DFT results

compound, space group, case, theory, remark, ω_max(Γ) [cm-1]
manganese selenide, Fm-3m, using the MnS cell parameters, PBE, without LO-TO splitting, 226
WMo, Cmmm, (001) plane strained biaxially by -3%, PET-OMat-S (machine-learned potential), without LO-TO splitting, 244